First-principles data

Compound & Symmetry & Case & Method & Remark & Result \\
\hline
wurtzite GaN & - & vacancy–zinc defect pair (V$_{\mathrm{Ga}}$–Zn$_{\mathrm{Ga}}$), charge -1, spin 3/2, about C1 symmetry, nucleus: N with 3 Ga at 1.93 Å, 3.6 Å from the atom with the most spin & HSE & - & ¹⁴N principal hyperfine coupling constant (smallest in magnitude) -0.63 MHz; nitrogen-14 hyperfine interaction tensor eigenvalue with the middle absolute value -0.72 MHz; principal ¹⁴N hyperfine coupling constant of largest magnitude 37.1 MHz; part of the ¹⁴N hyperfine constant a$_{iso}$ due to core-electron spin polarization -12.9 MHz \\
ZrSi$_{2}$ & Cmcm, no. 63 & zirconium-site iron (Fe$_{\mathrm{Zr}}$) & r²SCAN & not checked against measurements; may not be converged with the cell's size & heat of solution of iron (references: bulk Fe and bulk Zr) 3.52 eV \\
6-atom Rh cluster on the bare m-WO$_{3}$(001) surface & - & lowest form found, unreacted with the surface & GGA-PBEsol & the same calculation in r2SCAN+rVV10 missed its lab check & cluster binding energy per atom vs. separated adatoms on the surface (positive = bound) 0.86 eV; formation energy per atom with respect to bulk metal 1.89 eV; average energy per atom needed to remove all atoms of the cluster from the surface to vacuum as free atoms 4.78 eV; fragmentation energy, N → 4 + 2 atoms, both fragments adsorbed 2.94 eV; fragmentation energy, N → 3 + 3 atoms, both fragments adsorbed 3.13 eV \\
GeSe glass & - & reaction Ge-Ge + CH3OH → Ge-OCH3 + H-Ge of one molecule with one Ge-Ge bond, at one 2.72 Å bond picked as typical, with the attacked Ge bonded to 2 Se and 1 Ge, and the leaving Ge to 2 Se and 2 Ge at angles of 114°, 115° and 127° to the bond & rev-vdW-DF2 on r2SCAN+rVV10 geometries & the same calculation in r2SCAN+rVV10 missed its lab check on reaction energies; a learned potential made the glass; includes a lasting rearrangement of the glass & ΔE$_{r}$ with respect to the isolated gas molecule and the empty glass host (exothermic if < 0) 1.22 eV \\